At the ωB97M-V//ωB97X-D3(BJ) level, gaseous CrO (name: chromium monoxide) (remark: a ground state's spin is unsure) shows an E(anion, optimized) − E(anion, neutral geometry) of 0.01 eV.

At the ωB97M-V//ωB97X-D3(BJ) level, gaseous MoOCl(NEtMe) (name: chloro(ethylmethylamido)oxomolybdenum) (remark: a ground state's spin is unsure) shows an E(anion, optimized) − E(anion, neutral geometry) of -0.15 eV.

According to ωB97M-V//ωB97X-D3(BJ), gaseous RuCl(NH2) (name: amidochlororuthenium) has an E(anion, optimized) − E(anion, neutral geometry) of -0.07 eV.

According to ωB97M-V//ωB97X-D3(BJ), gaseous CClBr2I (name: dibromochloroiodomethane) has an E(anion, optimized) − E(anion, neutral geometry) of -0.94 eV.

According to ωB97M-V//ωB97X-D3(BJ), gaseous IrO2F2 (name: difluorodioxoiridium) (remark: spin-contaminated) has an E(anion, optimized) − E(anion, neutral geometry) of -1.68 eV.

At the ωB97M-V//ωB97X-D3(BJ) level, gaseous NiH2 (name: nickel dihydride) (remark: a ground state's spin is unsure) shows an E(anion, optimized) − E(anion, neutral geometry) of -0.57 eV.

At the ωB97M-V//ωB97X-D3(BJ) level, gaseous Co(tBu-dad) (name: (1,4-di-tert-butyl-1,4-diazabutadiene)cobalt) (remark: a ground state's spin is unsure; not a one-electron transition, so may not be a spectrum's first strong band) shows an E(anion, optimized) − E(anion, neutral geometry) of -0.26 eV.

According to ωB97M-V//ωB97X-D3(BJ), gaseous Ir(NH2) (name: amidoiridium) has an E(anion, optimized) − E(anion, neutral geometry) of -0.12 eV.

According to ωB97M-V//ωB97X-D3(BJ), gaseous IrO(OH)2 (name: dihydroxooxoiridium) (remark: a ground state's spin is unsure) has an E(anion, optimized) − E(anion, neutral geometry) of -0.37 eV.

At the ωB97M-V//ωB97X-D3(BJ) level, gaseous NiClBr (name: bromochloronickel) (remark: not a one-electron transition, so may not be a spectrum's first strong band) shows an E(anion, optimized) − E(anion, neutral geometry) of -0.06 eV.

According to ωB97M-V//ωB97X-D3(BJ), gaseous MoCp2Br (name: bromobis(cyclopentadienyl)molybdenum) has an E(anion, optimized) − E(anion, neutral geometry) of -0.25 eV.

According to ωB97M-V//ωB97X-D3(BJ), gaseous Te(NH2) (name: amidotellurium) has an E(anion, optimized) − E(anion, neutral geometry) of -0.35 eV.

According to ωB97M-V//ωB97X-D3(BJ), gaseous Y(EtCp)2 (name: bis(ethylcyclopentadienyl)yttrium) (remark: spin-contaminated) has an E(anion, optimized) − E(anion, neutral geometry) of -0.09 eV.

According to ωB97M-V//ωB97X-D3(BJ), gaseous Mo(tBu)Cl5 (name: (tert-butyl)pentachloromolybdenum) (remark: spin-contaminated; lacks the spin-orbit correction; the neutral has a lower form) has an energy of the rearranged anion minimum relative to the vertically formed anion of -0.63 eV.

At the ωB97M-V//ωB97X-D3(BJ) level, gaseous WF2Cl (name: chlorodifluorotungsten) shows an E(anion, optimized) − E(anion, neutral geometry) of -0.04 eV.

At the ωB97M-V//ωB97X-D3(BJ) level, gaseous FeOBr2 (name: dibromooxoiron) shows an E(anion, optimized) − E(anion, neutral geometry) of -0.52 eV.

At the ωB97M-V//ωB97X-D3(BJ) level, gaseous SbClBr (name: bromochloroantimony) (remark: a ground state's spin is unsure) shows an E(anion, optimized) − E(anion, neutral geometry) of -0.14 eV.

At the ωB97M-V//ωB97X-D3(BJ) level, gaseous IrO2H2 (name: dihydridodioxoiridium) (remark: a ground state's spin is unsure; spin-contaminated) shows an E(anion, optimized) − E(anion, neutral geometry) of -0.45 eV.

According to ωB97M-V//ωB97X-D3(BJ), gaseous La(OMe) (name: methoxolanthanum) has an E(anion, optimized) − E(anion, neutral geometry) of -0.01 eV.

According to ωB97M-V//ωB97X-D3(BJ), gaseous InBr3(SMe2) (name: tribromo(dimethyl sulfide)indium) has an E(anion, optimized) − E(anion, neutral geometry) of -1.31 eV.

According to ωB97M-V//ωB97X-D3(BJ), gaseous RuCl3(NH2) (name: amidotrichlororuthenium) (remark: a ground state's spin is unsure) has an E(anion, optimized) − E(anion, neutral geometry) of -1.11 eV.

According to ωB97M-V//ωB97X-D3(BJ), gaseous HfCl4(C2H4) (name: tetrachloro(ethylene)hafnium) has an E(anion, optimized) − E(anion, neutral geometry) of -1.19 eV.

According to ωB97M-V//ωB97X-D3(BJ), gaseous Mo(NMe2)3 (name: tris(dimethylamido)molybdenum) has an E(anion, optimized) − E(anion, neutral geometry) of -0.07 eV.

According to ωB97M-V//ωB97X-D3(BJ), gaseous OsO2 (name: osmium dioxide) has an E(anion, optimized) − E(anion, neutral geometry) of -0.17 eV.